intermetallic Na₇Bi₃ [I4/m, No. 87] by DFT-PBE => magnetic moment 0.0 μ_B/atom
KLaTc2O6 [P4/mmm] by r2SCAN+rVV10 => magnetic moment 0.0 μ_B/atom
NaFeP (sodium iron phosphide) [P4/nmm, No. 129] by DFT-r2SCAN => magnetic moment 0.0 μ_B/atom
MgHfF₆ (magnesium hafnium fluoride) [P4/mmm, No. 123] by r2SCAN0 => magnetic moment 0.0 μ_B/atom
intermetallic Li₂EuPb [Fm3̄m, No. 225] by r2SCAN+rVV10 (remark: the magnetic order is undecided) => magnetic moment 0.0 μ_B/atom
KNa5Bi2 [I41/amd] by r2SCAN+rVV10 => magnetic moment 0.0 μ_B/atom
RbKCoO3 [Aem2] by r2SCAN+U => magnetic moment 0.0 μ_B/atom
RbPbSb [P63mc] by r2SCAN+rVV10 => magnetic moment 0.0 μ_B/atom
TaP [I41md] by DFT-r2SCAN => magnetic moment 0.0 μ_B/atom
CaBe(CO₃)₂ [C222₁, No. 20] by DFT-HSE06 => magnetic moment 0.0 μ_B/atom
NaFe₁₁O₁₆ (sodium iron oxide) [P2/m, No. 10] by r2SCAN+U (remark: the magnetic order is undecided) => magnetic moment 0.5 μ_B/atom
RbScTiO₄ (rubidium scandium titanium oxide) [R3̄, No. 148] by r2SCAN+rVV10 => magnetic moment 0.0 μ_B/atom
BaTa₂Se₄ (barium tantalum selenide) [P6̄m2, No. 187] by r2SCAN+rVV10 => magnetic moment 0.0 μ_B/atom
CsSmSe₂ (cesium samarium selenide) [R3̄m, No. 166] by DFT-r2SCAN (remark: 4f moments left out) => magnetic moment 0.0 μ_B/atom
FeRhIr [P4/mmm] by DFT-r2SCAN => magnetic moment 0.0 μ_B/atom
NaAlCrF6 [C2/c] by r2SCAN+U (remark: the magnetic order is undecided) => magnetic moment 0.4 μ_B/atom